NbSi2 in P3_212, neutral missing niobium atom, 27-atom cell
functional: DFT (PBE)
mean outward shift of the defect site's first shell of neighbours: -0.062 Å
largest shift of a host atom: 0.155 Å

Ge5SiN8 in I-4, neutral missing nitrogen atom (next to 2 Ge and 1 Si), 28-atom cell
functional: DFT (PBEsol)
mean outward shift of the defect site's first shell of neighbours: -0.064 Å
largest shift of a host atom: 0.196 Å